Computed values

Task: estimate the r²SCAN+rVV10 result for one H atom on free-standing monolayer h-BN with an O-substituted single B vacancy (its 3 rim atoms replaced by O) (activated complex for permeation) (remark: within the noise).
Answer: ω_harm of the guest (3rd highest mode, frozen sheet) 154 cm-1